DFT results

Formula  Case  Method  r(Ag–N_amine) [angstrom]  Ag–O(water) bond distance [angstrom]
[Ag(NH2OH)2(H2O)]⁺ in aqueous solution  T-shaped, singlet, ligand bound by 2 amine N, protonated at O on N ×2; ligand, in any protonation state: hydroxylamine  B3LYP-D4/C-PCM with no outer waters  2.166  2.907